DFT results

According to PBEsol+DMFT, HfRu$_{2}$Al in R$\bar{3}$m, No. 166 has a highest long-lived on-site d-electron moment in the paramagnetic (PM) phase of 0.101 μ_B, a highest instantaneous on-site magnetic moment of the d electrons of 1.428 μ_B and a mass enhancement m*/m of 1.108.
At the PBEsol+DMFT level, VO$_{2}$(R) (under an applied pressure of 10 GPa) shows a highest long-lived on-site d-electron moment in the paramagnetic (PM) phase of 0.601 μ_B, a highest instantaneous on-site magnetic moment of the d electrons of 1.569 μ_B and a mass enhancement m*/m of 1.913.
According to PBEsol+DMFT, Y$_{3}$Ni$_{2}$Au in P4/mmm, No. 123 has a highest long-lived on-site d-electron moment in the paramagnetic (PM) phase of 0.083 μ_B, a highest instantaneous on-site magnetic moment of the d electrons of 1.009 μ_B and a mass enhancement m*/m of 1.144.
At the PBEsol+DMFT level, MoFe$_{5}$ in C2/m, No. 12 shows a highest long-lived on-site d-electron moment in the paramagnetic (PM) phase of 1.635 μ_B and a highest instantaneous on-site magnetic moment of the d electrons of 2.281 μ_B.
According to PBEsol+DMFT, TiTaMnPt in F$\bar{4}$3m, No. 216 has a highest long-lived on-site d-electron moment in the paramagnetic (PM) phase of 0.722 μ_B, a highest instantaneous on-site magnetic moment of the d electrons of 2.043 μ_B and a mass enhancement m*/m of 1.322.
According to PBEsol+DMFT, YRh2GeAs in I4mm has a highest long-lived on-site d-electron moment in the paramagnetic (PM) phase of 0.096 μ_B, a highest instantaneous on-site magnetic moment of the d electrons of 1.190 μ_B and a mass enhancement m*/m of 1.104.
At the PBEsol+DMFT level, Rb2MnI4 in I4/mmm (-1.5% biaxial strain in the (001) plane) shows a highest long-lived on-site d-electron moment in the paramagnetic (PM) phase of 4.853 μ_B and a highest instantaneous on-site magnetic moment of the d electrons of 4.868 μ_B.
At the PBEsol+DMFT level, MgCrO2 in P4/mmm (remark: not the ground state) shows a highest long-lived on-site d-electron moment in the paramagnetic (PM) phase of 3.862 μ_B and a highest instantaneous on-site magnetic moment of the d electrons of 3.912 μ_B.
At the PBEsol+DMFT level, Y$_{2}$Fe$_{2}$Ga in Immm, No. 71 (at the lattice parameters of Y$_{2}$Ru$_{2}$Ga) shows a highest long-lived on-site d-electron moment in the paramagnetic (PM) phase of 1.325 μ_B, a highest instantaneous on-site magnetic moment of the d electrons of 2.161 μ_B and a mass enhancement m*/m of 2.649.
At the PBEsol+DMFT level, L12 PtNi$_{3}$ in Pm$\bar{3}$m, No. 221 (+1.5% (001) biaxial strain) shows a highest long-lived on-site d-electron moment in the paramagnetic (PM) phase of 0.352 μ_B, a highest instantaneous on-site magnetic moment of the d electrons of 1.059 μ_B and a mass enhancement m*/m of 2.053.
According to PBEsol+DMFT, A15 V$_{3}$Si (-3% uniaxial strain parallel to [110]) has a highest long-lived on-site d-electron moment in the paramagnetic (PM) phase of 0.269 μ_B, a highest instantaneous on-site magnetic moment of the d electrons of 1.871 μ_B and a mass enhancement m*/m of 1.280.
At the PBEsol+DMFT level, FeSeS in Pmn21 shows a highest long-lived on-site d-electron moment in the paramagnetic (PM) phase of 0.017 μ_B and a highest instantaneous on-site magnetic moment of the d electrons of 1.463 μ_B.
At the PBEsol+DMFT level, ordered TiW$_{0.5}$Mo$_{0.5}$SSe$_{3}$ in Pmm2, No. 25 (+2% (010) biaxial strain) shows a highest long-lived on-site d-electron moment in the paramagnetic (PM) phase of 0.273 μ_B, a highest instantaneous on-site magnetic moment of the d electrons of 1.778 μ_B and a mass enhancement m*/m of 1.100.
At the PBEsol+DMFT level, TiTeSe$_{2}$S$_{2}$ in P$\bar{1}$, No. 2 (at the lattice parameters of HfTeSe$_{2}$S$_{2}$) shows a highest long-lived on-site d-electron moment in the paramagnetic (PM) phase of 0.082 μ_B and a highest instantaneous on-site magnetic moment of the d electrons of 1.460 μ_B.
At the PBEsol+DMFT level, Mn$_{4}$Fe$_{2}$AlPb in I4/mmm, No. 139 shows a highest long-lived on-site d-electron moment in the paramagnetic (PM) phase of 2.531 μ_B and a highest instantaneous on-site magnetic moment of the d electrons of 2.984 μ_B.
At the PBEsol+DMFT level, ordered W$_{0.5}$Mo$_{0.5}$ in Cmmm, No. 65 shows a highest long-lived on-site d-electron moment in the paramagnetic (PM) phase of 0.028 μ_B, a highest instantaneous on-site magnetic moment of the d electrons of 1.730 μ_B and a mass enhancement m*/m of 1.052.
According to PBEsol+DMFT, Rh$_{2}$ZnGa in P4/mmm, No. 123 has a highest long-lived on-site d-electron moment in the paramagnetic (PM) phase of 0.030 μ_B, a highest instantaneous on-site magnetic moment of the d electrons of 1.122 μ_B and a mass enhancement m*/m of 1.119.
At the PBEsol+DMFT level, YNiAuZn in R3m (+0.75% biaxial strain in the (0001) plane) shows a highest long-lived on-site d-electron moment in the paramagnetic (PM) phase of 0.055 μ_B, a highest instantaneous on-site magnetic moment of the d electrons of 0.941 μ_B and a mass enhancement m*/m of 1.116.
According to PBEsol+DMFT, TaMoSi$_{2}$C$_{4}$ in P3m1, No. 156 (under an applied pressure of 4 GPa) has a highest long-lived on-site d-electron moment in the paramagnetic (PM) phase of 0.195 μ_B, a highest instantaneous on-site magnetic moment of the d electrons of 1.756 μ_B and a mass enhancement m*/m of 1.078.
According to PBEsol+DMFT, TiNbCoSi2 in I-4m2 (at 2.5 GPa) has a highest long-lived on-site d-electron moment in the paramagnetic (PM) phase of 0.658 μ_B, a highest instantaneous on-site magnetic moment of the d electrons of 1.735 μ_B and a mass enhancement m*/m of 1.590.
At the PBEsol+DMFT level, MnAl2Te4 in I-42m (+2.25% shear strain between [001] and [110]) shows a highest long-lived on-site d-electron moment in the paramagnetic (PM) phase of 4.812 μ_B and a highest instantaneous on-site magnetic moment of the d electrons of 4.833 μ_B.
According to PBEsol+DMFT, TiTa$_{3}$V$_{2}$N$_{6}$ in R32, No. 155 (at the lattice parameters of TiTa$_{3}$Nb$_{2}$N$_{6}$) has a highest long-lived on-site d-electron moment in the paramagnetic (PM) phase of 0.331 μ_B, a highest instantaneous on-site magnetic moment of the d electrons of 1.775 μ_B and a mass enhancement m*/m of 1.272.
At the PBEsol+DMFT level, CaRh$_{3}$SnGe in P$\bar{6}$m2, No. 187 shows a highest long-lived on-site d-electron moment in the paramagnetic (PM) phase of 0.058 μ_B, a highest instantaneous on-site magnetic moment of the d electrons of 1.122 μ_B and a mass enhancement m*/m of 1.087.
According to PBEsol+DMFT, FeGe in Pm-3m has a highest long-lived on-site d-electron moment in the paramagnetic (PM) phase of 0.181 μ_B, a highest instantaneous on-site magnetic moment of the d electrons of 1.673 μ_B and a mass enhancement m*/m of 1.357.